| Crystal | Theory | Remark | Distance from the V atom to its nearest neighbour, S (charge 0) [Å] | Bader charge of the V atom (charge 0) [e] | Net spin moment (charge -1) [μB] | Distance from the V atom to its nearest neighbour, S (charge -1) [Å] | Bader charge of the V atom (charge -1) [e] | Net spin moment (charge -2) [μB] |
|---|---|---|---|---|---|---|---|---|
| vanadium substitutional V_Hf in free-standing ML 1T-HfS2 | DFT-HSE06 | such sites, shapes and spins missed their lab check | 2.38 | 1.74 | 2 | 2.49 | 1.60 | 3 |